DFT results

Formula; Functional; Shortest adatom–S bond length at the global-minimum site [Å]; zad − z_top(clean) at the lowest-energy site [Å]; Bader charge at the most stable site [e]; Adatom local spin magnetic moment, magnitude, by Hirshfeld analysis at the energetically most favorable site [Bohr magnetons]
single S adatom on one-layer WS2; r2SCAN+rVV10; 1.93; 1.88; -0.15; 0.00